First-principles data

r2SCAN predicts that ZnSe (F-43m) with a substitutional antimony concentration of 1.4×10²¹ cm⁻³ (6.25% of the selenium sublattice) (periodically repeated neutral impurity with -43m point symmetry, at the pure host's r2SCAN lattice constants) (remark: not checked against measurements) has an interatomic distance from Sb averaged over its first nearest neighbors (1NN) of 2.547 Å, a displacement of the Sb atom from its ideal lattice site of 0.00 Å and a mean undoped-host bond length at the substitution site of 2.454 Å.